{"formula": "NbSiC2", "sg": "R3m", "xc": "MACE-MPA-0 (machine-learned potential)", "compression modulus [GPa]": 157}
{"formula": "iron(II) fluoride", "sg": "P4_2/mnm", "xc": "SevenNet-l3i5 (machine-learned potential)", "compression modulus [GPa]": 103, "measured": "bulk modulus 101 GPa (rutile, ultrasonic)"}